Task: estimate the r2SCAN+rVV10 result for Pnma SrZrO3(101) on Fm-3m Pd(100) (remark: an idealized interface; this method failed its lab check).
Answer: inverse interface capacitance 1/C<sub>i</sub> (ions frozen) -1.4 m²/F and clamped-ion EOT penalty -0.5 Å

Q: What does HSE06 hybrid DFT give for CoSi<sub>2</sub>(001) contact on Si<sub>0.5</sub>Ge<sub>0.5</sub>(001) with P at the Ge or Si site of the interface (areal density 1.62 × 10¹⁴ cm⁻²) (remark: an idealized interface; the same calculation in r2SCAN failed its lab check)?
A: The electron barrier change due to interface doping, Φ<sub>Bn</sub>(doped) − Φ<sub>Bn</sub>(clean) is -0.31 eV.

Q: What does r2SCAN meta-GGA give for Ga deposited on O-terminated diamond(111)?
A: The interface energy E<sub>int</sub> is -3.83 J m⁻².

Task: estimate the HSE06 + SOC result for the Si<sub>1−x</sub>Ge<sub>x</sub> (x = 0.1875)/Si<sub>1−x</sub>Ge<sub>x</sub> (x = 0.59375) heterojunction on Si(001).
Answer: electron barrier from the first layer into the second layer 0.155 eV, hole barrier from the first layer into the second layer -0.422 eV, calculated E<sub>g</sub>(first layer) 0.980 eV and calculated E<sub>g</sub>(second layer) 0.713 eV

Task: estimate the r2SCAN+rVV10 result for the AuSe bilayer.
Answer: out-of-plane interlayer force constant per unit area 66.1 GPa/nm, shear stiffness K<sub>s</sub> 35.5 GPa/nm and van der Waals gap (nucleus to nucleus) 1.590 Å

Q: What does r2SCAN+rVV10 give for trigonal BaMg<sub>2</sub>As<sub>2</sub>(0001) grown on hexagonal ZnO(11-20)?
A: The interfacial work of separation is 1.70 J m⁻², the minimum interfacial distance is 1.94 Å and the interface dipole Δ is -1.13 eV.

Task: estimate the r2SCAN meta-GGA result for In replacing Ge or Si at the interface between Si<sub>0.75</sub>Ge<sub>0.25</sub> and the Si(110) substrate (areal density 0.6 × 10¹⁴ cm⁻²) (remark: the alloy is an ordered stand-in).
Answer: segregation energy relative to bulk silicon -0.11 eV and energy of segregation to the interface from within Si<sub>0.75</sub>Ge<sub>0.25</sub> 0.01 eV

Q: What does r2SCAN+rVV10 with HSE06 band edges give for cubic TmTl(110)/monoclinic Sc<sub>2</sub>Si<sub>2</sub>O<sub>7</sub>(110) (remark: this method failed a lab check: a barrier's change between two metals on one substrate; 4f levels left out)?
A: The E<sub>c</sub> − E<sub>F</sub> at the interface is 1.02 eV and the E<sub>F</sub> − E<sub>v</sub> at the interface is 5.36 eV.

Q: What does r2SCAN with hybrid band edges give for the a-Ta<sub>2</sub>O<sub>5</sub>/Ga<sub>2</sub>AsSb interface (remark: a learned potential made the glass; this method failed its lab check)?
A: The conduction band discontinuity (insulator relative to the semiconductor) is 1.516 eV and the valence band discontinuity (barrier for holes) is 3.758 eV.

Task: estimate the r2SCAN+rVV10 result for rhombohedral PtCoO<sub>2</sub>(01-12) grown on monoclinic HfO<sub>2</sub>(11-1) (remark: this method failed a lab check: work of separation).
Answer: interfacial work of separation 1.72 J m⁻²

Q: What does r2SCAN+rVV10 with HSE06 band edges give for Fd-3m Pd13Te3(100) on Cmce KO(010) (remark: this method failed a lab check: a barrier's change between two metals on one substrate)?
A: The E<sub>c</sub> − E<sub>F</sub> at the interface is 2.68 eV and the E<sub>F</sub> − E<sub>v</sub> at the interface is 1.56 eV.

Q: What does r2SCAN+rVV10 with HSE06 band edges give for Zn(0001)/YOF(0001) (rhombohedral oxyfluoride structure)?
A: The E<sub>c</sub> − E<sub>F</sub> at the interface is 2.85 eV.